{"compound": "Ba7SrTi8O24", "space_group": "I4mm", "system": "(100) surface, ending in half a plane of Ti8O16 over Ba7SrO8, from the bulk band edges", "method": "HSE06", "IP [eV]": 6.2}